Calculations on a neutral vacant Pt site (site 1 of 3) in ZrPt3Si4 in #6 (32-site supercell) with optB86b-vdW yield a DOS near EF (about ±0.4 eV) of 0.389 states/eV per atom. Calculations on Zr substituting for Ta in TaWMo2 in P2/m (25% Zr) with r2SCAN yield a DOS near EF (about ±0.4 eV) of 0.491 states/eV per atom. With r2SCAN, we obtain for a neutral I vacancy in SbTe2I in Pmma (32-atom cell) (remark: doubtful) a DOS near EF (about ±0.4 eV) of 0.356 states/eV per atom. Calculations on a neutral P vacancy (site 2 of 4) in TaWMo4P6 in Pmm2 (24-atom cell) with PBEsol yield a DOS near EF (about ±0.4 eV) of 0.500 states/eV per atom. With PBE, we obtain for NiAl3 in #12 a DOS near EF (about ±0.4 eV) of 0.353 states/eV per atom. Calculations on O at the N position (site 2 of 2) in δ-MoN in #186 (1 of 16 replaced) with r2SCAN yield a DOS near EF (about ±0.4 eV) of 0.336 states/eV per atom. Calculations on Sc substituting for Y (18-fold site) in YNi4B in P6/mmm (16.7% Sc) with LDA yield a DOS near EF (about ±0.4 eV) of 0.555 states/eV per atom. Calculations on a sheet of ReMoO6 with PBE (remark: doubtful) yield a DOS near EF (about ±0.4 eV) of 0.221 states/eV per atom. Calculations on Au at the Ag position in L12 Ag3In (1 of 24 replaced) with PBEsol (remark: doubtful) yield a DOS near EF (about ±0.4 eV) of 0.313 states/eV per atom. With LAK, we obtain for RuCo2 in #164 (remark: not the ground state) a DOS near EF (about ±0.4 eV) of 0.722 states/eV per atom, a spin polarisation in the vicinity of the Fermi level of -26.19 % and a largest atomic spin magnetic moment of 2.023 μB. With LDA, we obtain for Al at the Sn position in a sheet of NbSnS4 (16.7% Al doping) (remark: doubtful) a DOS near EF (about ±0.4 eV) of 0.291 states/eV per atom. With PBEsol, we obtain for Ga substituting for Al (site 3 of 6) in Ru4IrCu3Al6 in Amm2 (8.33% Ga) a DOS near EF (about ±0.4 eV) of 0.498 states/eV per atom. With PBE, we obtain for LuSc3Os8 in #156 a DOS near EF (about ±0.4 eV) of 0.920 states/eV per atom and a formation energy referenced to the P63/mmc phases of LuOs2 and ScOs2 of 1.347 meV atom⁻¹. Calculations on a neutral vacant Ta site in BiTaS4 in #8 (36-site supercell) with LDA yield a DOS near EF (about ±0.4 eV) of 0.261 states/eV per atom. With r2SCAN, we obtain for ThOs2Si2 in #139 a DOS near EF (about ±0.4 eV) of 0.451 states/eV per atom. Calculations on TaRuCo2 in P4/mmm with PBEsol yield a DOS near EF (about ±0.4 eV) of 1.063 states/eV per atom. Calculations on B2 NiGa in #221 with LDA yield a DOS near EF (about ±0.4 eV) of 0.476 states/eV per atom. Calculations on Bi at the Sc position in ScTaH2 in #47 (25% Bi doping, -0.75% biaxial strain in the (001) plane ({001} in the parent tetragonal cell)) with PBE yield a DOS near EF (about ±0.4 eV) of 0.458 states/eV per atom. Calculations on a neutral Ta vacancy in HgTaO3 in Pm-3m (40-atom cell) with vdW-DF2 (remark: doubtful) yield a DOS near EF (about ±0.4 eV) of 0.117 states/eV per atom. With rev-vdW-DF2, we obtain for In at the Sn position in SnPtSe4 in #10 (1 of 4 replaced) a DOS near EF (about ±0.4 eV) of 0.250 states/eV per atom. With r2SCAN+D3(BJ), we obtain for neutral Zr on the Pt site in ZrPtSe3Te in #156 (24-site supercell) a DOS near EF (about ±0.4 eV) of 0.200 states/eV per atom. With PBE, we obtain for a neutral vacant Al site in 211 MAX phase Nb2AlC (32-site supercell) a DOS near EF (about ±0.4 eV) of 0.456 states/eV per atom. Calculations on Bi at the W position in NbW2MoSe8 in #187 (12.5% Bi doping) with r2SCAN yield a DOS near EF (about ±0.4 eV) of 0.302 states/eV per atom. Calculations on A15 Ti3Au with r2SCAN+rVV10 yield a DOS near EF (about ±0.4 eV) of 1.001 states/eV per atom. Calculations on Ag in Fm-3m with PBEsol yield a DOS near EF (about ±0.4 eV) of 0.277 states/eV per atom, a Voigt–Reuss–Hill shear modulus of 35.59 GPa, a modulus of elasticity (Hill average) of 97.11 GPa, a C11 of 144.6 GPa, a C12 of 106.6 GPa and a C44 of 54.09 GPa. Experimentally, it has a shear modulus of 29 GPa (fcc), a Young's modulus of 82.7 GPa (293 K, isotropic aggregate), a C11 of 122.2 GPa (fcc, single crystal, 298 K), a C12 of 89.4 GPa (single crystal) and a C44 of 46 GPa (single crystal, 300 K). With PBE, we obtain for Hf at the Ti position in ZrTiSi4 in #38 (1 of 5 replaced) a DOS near EF (about ±0.4 eV) of 0.275 states/eV per atom. Calculations on Pb at the Bi position in BiVSe4 in #187 (1 of 4 replaced) with LDA yield a DOS near EF (about ±0.4 eV) of 0.643 states/eV per atom, a spin polarisation in the vicinity of the Fermi level of -10.97 %, a total magnetization of the cell of 3.501 μB and a largest atomic spin magnetic moment of 1.129 μB. With LDA, we obtain for ZnAl2 in #71 a DOS near EF (about ±0.4 eV) of 0.344 states/eV per atom. Calculations on WGeSi in #107 with AM05 yield a DOS near EF (about ±0.4 eV) of 0.191 states/eV per atom. With LDA, we obtain for a neutral Ge vacancy in Ge-I (32-site supercell) a DOS near EF (about ±0.4 eV) of 0.212 states/eV per atom. With PBEsol, we obtain for a neutral vacant N site (site 1 of 4) in CrMoN2 in #156 (32-site supercell) a DOS near EF (about ±0.4 eV) of 0.545 states/eV per atom. Calculations on a neutral vacant P site (7-fold site) in Zr2As3P in #6 (24-site supercell) with PBE yield a DOS near EF (about ±0.4 eV) of 0.317 states/eV per atom.